formula & case & theory & remark & isotropic hyperfine coupling constant of ¹⁷⁷Hf [MHz] & axial part (A∥ − A$_{iso}$)/2 of the ¹⁷⁷Hf hyperfine tensor [MHz] \\
\hline
m-hafnium oxide & nearest-neighbor V$_{O}$–W$_{Hf}$ pair, charge 0, spin 1, on the O site with 4 Hf at a mean 2.20 Å, about C1 symmetry, nucleus: Hf with 6 O at 2.02 to 2.24 Å, 3.36 Å from the atom with the most spin & HSE & hardly checked against measurements for such a metal; the isotropic part lacks core polarization & -11.0 & -0.60 \\